formula & symmetry & case & method & remark & energy of formation [eV per atom] \\
\hline
Pb2Zn2SeTe3 & P-4m2, no. 115 & - & LAK & - & -0.46 \\
YNbN2 & P-6m2, no. 187 & - & PBEsol & - & -1.51 \\
Ag2ZnGa2S5 & Cm, no. 8 & - & r2SCAN & - & -0.68 \\
Au8In2SnPbSb4 & Cmmm, no. 65 & - & HSE06 & - & -0.03 \\
Hg4Zn3Se2Te5 & R3m, no. 160 & - & BLYP & doubtful: it includes the strain energy of another functional's geometry & -0.39 \\
Ti3NbCo2 & P4/mmm & - & PBEsol & - & -0.27 \\
BeTe & P4_2/mnm, no. 136 & - & PET-OMat-S (machine-learned potential) & - & -0.32 \\
WSn2PtTe8 & P3m1 & - & r2SCAN+rVV10 & doubtful: it includes the strain energy of another functional's geometry & -0.08 \\
Rh4Ir6NiRu & P-1 & - & HSE06 & doubtful: it includes the strain energy of another functional's geometry & 0.03 \\
Nb3VO10 & Pm & - & r2SCAN & - & -2.76 \\
CoGe2 & C2/m, no. 12 & - & PBEsol & - & -0.21 \\
Ca2SbI & P3m1, no. 156 & - & PBEsol & - & -1.30 \\
NbMnAl & P63/mmc & - & HSE06 & doubtful: it includes the strain energy of another functional's geometry & -0.12 \\
SrRu2GeAs & Fmm2, no. 42 & Fmm2 order & vdW-DF3-opt1 & doubtful: it includes the strain energy of another functional's geometry & -0.61 \\
cubic KCdF3 & Pm-3m & - & r2SCAN+rVV10 & - & -2.70 \\
Ba2Pd4AuBi3 & P-4m2 & - & optPBE-vdW & - & -0.61 \\
RaSr2Hg6As6 & P-31m & - & SCAN & doubtful: it includes the strain energy of another functional's geometry & -0.48 \\
Nb3Pd & Pm-3n, no. 223 & - & SevenNet-0 (machine-learned potential) & - & -0.18 \\
TaAl2 & Fddd, no. 70 & - & AM05 & doubtful: it includes the strain energy of another functional's geometry & -0.07 \\
KZn2I5 & C2, no. 5 & - & HSE06 & - & -1.03 \\
Ta2W2Co & I4/mmm & - & PBEsol & not the ground state & -0.06 \\
CoPdZrSi2 & F222, no. 22 & F222 order & HSE06 & doubtful: it includes the strain energy of another functional's geometry & -0.74 \\
Lu3CuO6 & P-1, no. 2 & - & MS0 & doubtful: it includes the strain energy of another functional's geometry & -2.97 \\
B2 VRu & - & - & HSE06 & - & -0.34 \\
SbTe2 & C2/m & - & PBEsol & - & -0.06 \\
NiAuIn4 & P4/mmm, no. 123 & - & LDA & doubtful: it includes the strain energy of another functional's geometry & -0.23 \\
Au8Bi2Sb & C2/m, no. 12 & - & PET-MAD-S 1.6 (machine-learned potential) & - & 0.08 \\
ZnCdH4F8 & F222, no. 22 & - & PBEsol & - & -1.87 \\
Zn5CdGeO8 & Immm, no. 71 & - & PBEsol & - & -1.41 \\
Li2YLuS4 & I-4m2, no. 119 & - & MACE-MPA-0 (machine-learned potential) & - & -1.85 \\
Tl2SnI6 & Fm-3m & - & PBEsol & - & -0.61 \\
HfAg4Zn & F-43m, no. 216 & - & r2SCAN & - & 0.20 \\